Rh3Ni4(001) (space group #139), 12.2 Å thick layer
functional: PBEsol+DMFT
largest local d moment surviving at long times in the paramagnet: 0.301 Bohr magnetons
maximum equal-time d-shell moment: 1.314 Bohr magnetons
ratio of the quasiparticle effective mass to the band mass: 1.769

Mn4CrSe8 (space group #166), substitutional Ge impurity at the Mn site (Ge_Mn) (site 1 of 2), 1/8 substitution
functional: PBEsol+DMFT
largest local d moment surviving at long times in the paramagnet: 4.361 Bohr magnetons
maximum equal-time d-shell moment: 4.421 Bohr magnetons

AlB2-type HfB2, substitutional Cr impurity at the Hf site (Cr_Hf), 25% Cr substitution
functional: PBEsol+DMFT
largest local d moment surviving at long times in the paramagnet: 0.968 Bohr magnetons
maximum equal-time d-shell moment: 2.186 Bohr magnetons

MnAuSe4 (space group #10), substitutional Br impurity at the Se site (Br_Se) (next to 2 Au and 1 Mn), 12.5% Br substitution
functional: PBEsol+DMFT
largest local d moment surviving at long times in the paramagnet: 2.733 Bohr magnetons
maximum equal-time d-shell moment: 3.061 Bohr magnetons

K2PbCr2O8 (space group #166), neutral interstitial Pb (Pb_i), simulation box of 26 atoms
functional: PBEsol+DMFT
largest local d moment surviving at long times in the paramagnet: 0.891 Bohr magnetons
maximum equal-time d-shell moment: 1.780 Bohr magnetons

CrIr3(100) (space group #59), 8.5 Å thick layer
functional: PBEsol+DMFT
remark: doubtful: the result may owe much to the strain of another method's geometry
largest local d moment surviving at long times in the paramagnet: 2.380 Bohr magnetons
maximum equal-time d-shell moment: 3.059 Bohr magnetons

Rh7Co (space group #225)
functional: PBEsol+DMFT
remark: not the ground state
largest local d moment surviving at long times in the paramagnet: 1.073 Bohr magnetons
maximum equal-time d-shell moment: 1.748 Bohr magnetons

CaNi2SiAs (space group #107), neutral Ni vacancy (V_Ni), simulation box of 25 atoms
functional: PBEsol+DMFT
largest local d moment surviving at long times in the paramagnet: 0.076 Bohr magnetons
maximum equal-time d-shell moment: 0.967 Bohr magnetons

MnNi3(0001) (space group #166), 4.0 Å thick layer
functional: PBEsol+DMFT
largest local d moment surviving at long times in the paramagnet: 3.757 Bohr magnetons
maximum equal-time d-shell moment: 3.866 Bohr magnetons

ZrTaTiWC4 (space group #8)
functional: PBEsol+DMFT
largest local d moment surviving at long times in the paramagnet: 0.039 Bohr magnetons
maximum equal-time d-shell moment: 1.504 Bohr magnetons
ratio of the quasiparticle effective mass to the band mass: 1.019

Ta2NbV3N6 (space group P-6)
functional: PBEsol+DMFT
largest local d moment surviving at long times in the paramagnet: 0.149 Bohr magnetons
maximum equal-time d-shell moment: 1.734 Bohr magnetons

Fe2Co2PtNi(10-10) (space group #164), 10.5 Å thick layer
functional: PBEsol+DMFT
largest local d moment surviving at long times in the paramagnet: 2.766 Bohr magnetons
maximum equal-time d-shell moment: 2.913 Bohr magnetons